DFT results

1. Sn3ZnO4 (P-1), neutral Sn vacancy (site 2 of 3), 32-atom cell, from the pure elements: r2SCAN+D3(BJ)-ATM ΔE_f 2.50 eV
2. rhombohedral lanthanum gallium oxide, V_Ga^×, 30-atom supercell, elemental reference states: PET-OMat-S (machine-learned potential) ΔE_f 8.15 eV